Ru(0001) (clean surface), surface Ru atom (bonded to 9 Ru, and to Hf of the adsorbate; level with the adsorbate-free surface's top heavy atom) beside the adsorbed product of the step Hf(NMe2)4 → Hf(NMe2)3* + NMe2*, coverage 0.99 per nm²; r2SCAN+rVV10 (remark: the product may have lower forms); shortest bond length Ru-Ru: 2.60 Å; longest bond length Ru-Ru: 2.83 Å; bond length Ru-Hf (to the adsorbate): 2.61 Å